DFT-r2SCAN run on Ti12Mo4N15 [P-3m1, #164] finished: Ead of H using r²SCAN = -0.99 eV
DFT-r2SCAN run on NiIr4 [I4/m, #87] finished: enthalpy of formation = 0.0 eV per atom